DFT results

r²SCAN gives tetragonal LiMgSn2Ta3WO16 (P-421m, no. 113) a magnetic moment of 0.00 μB/atom.

r2SCAN+rVV10 gives CoSn-type RhPb a magnetic moment of 0.00 μB/atom.

PBEsol gives Cs5Nb14O20 (I4/mmm) a magnetic moment of 0.00 μB/atom.

r²SCAN predicts that rhombohedral Pb3CuRu4O14 (R-3m, no. 166) (remark: the magnetic order is undecided) has a magnetic moment of 0.14 μB/atom.

r²SCAN predicts that monoclinic IrPt4Cu7Au2Ga2 (P2/m, no. 10) has a magnetic moment of 0.00 μB/atom.

r²SCAN predicts that cubic Al2Hf2O7 (Fd-3m, no. 227) has a magnetic moment of 0.00 μB/atom.

r²SCAN gives orthorhombic Ca3Sn2O7 (Cmc21, no. 36) a magnetic moment of 0.00 μB/atom.

r²SCAN predicts that Hf3Nb4C5 (P-1) has a magnetic moment of 0.00 μB/atom.

r2SCAN+rVV10 predicts that TlTaO3 (Pm-3m) has a magnetic moment of 0.00 μB/atom.

r²SCAN predicts that Mg2Co3Ni9P7 (P-6) has a magnetic moment of 0.00 μB/atom.

r²SCAN predicts that Sr2Cu(BO3)2 (P21/c) (remark: the magnetic order is undecided) has a magnetic moment of 0.09 μB/atom.

r²SCAN predicts that trigonal BaLaSc6Au8Ge8 (P3, no. 143) has a magnetic moment of 0.00 μB/atom.

r2SCAN+U predicts that NiMn2TiO6 (R-3) has a magnetic moment of 0.60 μB/atom.

r²SCAN gives triclinic K5Mo3O11(OH) (P-1, no. 2) a magnetic moment of 0.00 μB/atom.

r2SCAN+rVV10 predicts that monoclinic NaLuP2S6 (C2, no. 5) has a magnetic moment of 0.00 μB/atom.

r2SCANh predicts that orthorhombic CaSiP2 (Fdd2, no. 43) has a magnetic moment of 0.00 μB/atom.